Simulation summary

Ti2NiSn in Ama2 | PBE | formation energy -0.3 eV/atom
W4GaS8 (001) surface in F-43m, thickness t = 14.7 Å | PET-OMat-S (machine-learned potential) | surface energy 0.4 J/m2
LaFeSi in P4/nmm | vdW-DF-C09 | density of states within about 0.2 eV of the Fermi level 0.908 states/eV per atom
δ-AuSn in P6_3/mmc, neutral vacant gold site (VAu), 32-atom supercell | PBEsol (remark: doubtful) | density of states within about 0.4 eV of the Fermi level 0.334 states/eV per atom